Calculated properties

Compound; Symmetry; System; Method; Remark; Specific surface energy [J/m2]
Ba2PdSn6; Amm2; (102) surface; r2SCAN; -; 0.51
TlZnGaO4; R3m; (10-17) surface; r2SCAN; may be polar; 1.19
In3AlSb4; P-43m; (210) surface; r2SCAN+rVV10; -; 0.49
tetragonal FeSmSrO4; I4mm; (110) slab; r2SCAN; may be polar; 1.76
orthorhombic NiNdSi2; Cmcm; (100) slab, ISPIN = 1; r2SCAN; -; 1.58
Hf2TaMn3; P63/mmc; (10-12) surface; r2SCAN; -; 2.31
monoclinic Sc6AsS3; P21/m; (10-2) slab; r2SCAN; -; 1.08
RbPd4S2; Cmmm; (010) surface; r2SCAN; -; 0.35
monoclinic Sc5SiSe5; C2/m; (001) slab; r2SCAN; -; 0.72
Y10Ga3Bi3; P-62m; (11-22) surface; r2SCAN; -; 0.99
orthorhombic TiLi4O4; Cmcm; (110) slab; r2SCAN; -; 0.57
hexagonal Al3RuNd2; P63/mmc; (20-21) slab; r2SCAN+rVV10; -; 1.61